DFT results

Within PBEsol ΔSCF on r²SCAN+rVV10 geometries, a surface Zn atom (bonded to 3 O, and to O of the adsorbate; 0.1 Å above the adsorbate-free surface's top heavy atom) beside the adsorbed product of the step MeOH → OMe* + H* (MeOH dissociates at a bond to H) on clean wurtzite ZnO(10-10) (at a coverage of 0.75/nm²) (remark: the product may have lower forms) is found to have a Zn 2p3/2 chemical shift referenced to the substrate's own Zn 2p3/2 line of 0.09 eV.